We ran DFT-r2SCAN on orthorhombic Cu7Si [Immm] and found that its cell parameter a is 5.061 angstrom, its unit-cell edge length b is 5.062 angstrom, its lattice parameter c is 7.186 angstrom, its density is 8.531 g/cm^3, its average nearest-neighbor distance is 2.530 angstrom and its mean separation ⟨d⟩ between silicon and its 12 closest neighbors is 2.534 angstrom.

We ran DFT-r2SCAN on the point defect S_{O} (site 4 of 6) in triclinic RbMnO2 [P-1] (1 out of 12) (remark: not the ground state) and found that its cell parameter a is 6.681 angstrom, its unit-cell edge length b is 7.991 angstrom, its lattice parameter c is 8.584 angstrom, its average nearest-neighbor distance at the 2-coordinate dopant site is 2.310 angstrom and its volumetric strain based on volume per atom is 5.817 %.

When the point defect O_{N} in tetragonal Sc2TiSnN [P4/mmm] (1 out of 6) is calculated with DFT-r2SCAN, the cell parameter a is 4.503 angstrom, the lattice parameter c is 4.101 angstrom, the average nearest-neighbor distance at the 6-coordinate dopant site is 2.202 angstrom and the volumetric strain based on volume per atom is -0.019 %.

We ran DFT-r2SCAN on monoclinic HfZrN2 [C2/m] and found that its cell parameter a is 12.19 angstrom, its unit-cell edge length b is 3.161 angstrom, its lattice parameter c is 5.477 angstrom, its density is 10.48 g/cm^3, its average nearest-neighbor distance is 2.263 angstrom and its lattice parameter β (conventional cell) is 116.7 degrees.

When HfCoAl2 [P4/mmm] is calculated with DFT-r2SCAN, the cell parameter a is 2.939 angstrom and the lattice parameter c is 6.905 angstrom.

When Ta2NbP [Cmcm] is calculated with DFT-r2SCAN, the cell parameter a is 3.430 angstrom, the unit-cell edge length b is 9.639 angstrom, the lattice parameter c is 7.942 angstrom, the density is 12.29 g/cm^3, the average nearest-neighbor distance is 2.548 angstrom and the closest atom–atom distance is 2.513 angstrom.

When the point defect P_{C} (next to 3 Mo and 3 Ta) in hexagonal Ta2Mo5C3N4 [P-6m2] (16.7% P substitution) is calculated with DFT-r2SCAN, the cell parameter a is 2.932 angstrom, the lattice parameter c is 20.23 angstrom, the average nearest-neighbor distance at the 6-coordinate dopant site is 2.485 angstrom and the volumetric strain based on volume per atom is 2.638 %.

We ran DFT-r2SCAN on Ru substituting for Co in Nb2CoNi3 [P63/mmc] (1 in 6) and found that its cell parameter a is 4.759 angstrom, its lattice parameter c is 7.882 angstrom, its average nearest-neighbor distance at the 6-coordinate dopant site is 2.468 angstrom and its volumetric strain based on volume per atom is 0.874 %.